Computed values

In2Ag2Au (Aea2, No. 41), 2 GPa by PBEsol (remark: doubtful) -> density of states N(E) averaged over approximately E_F ± 0.2 eV 0.375 states/eV per atom
SbFeNi2O6 (R3, No. 146), +1% isotropic strain within the (0001) plane by PBE (remark: doubtful) -> density of states N(E) averaged over approximately E_F ± 0.2 eV 0.235 states/eV per atom, spin polarisation in the vicinity of the Fermi level -99.39 %, strain energy E_s 1.796 meV atom⁻¹
TiVC2 (R-3m) by r2SCAN+rVV10 -> density of states N(E) averaged over approximately E_F ± 0.2 eV 0.410 states/eV per atom, mean magnitude of the group velocity on the Fermi surface 4.235 10⁵ m/s
FeBiCl (Pmn21) by PBEsol -> density of states N(E) averaged over approximately E_F ± 0.2 eV 0.780 states/eV per atom, spin polarisation in the vicinity of the Fermi level -50.47 %, maximum atom-resolved spin moment 2.401 μ_B